Computed values

According to DFT (r2SCAN), HfZr$_2$AlN (Cmcm, #63) has an average distance from Zr to its 2 nearest neighbors of 2.261 Å.
At the DFT (r2SCAN) level, ordered Hf$_{2.5}$Zr$_{0.5}$O (C2, #5) shows an average distance from Zr to its 2 nearest neighbors of 2.278 Å and an average distance from Hf to its 2 nearest neighbors of 2.237 Å.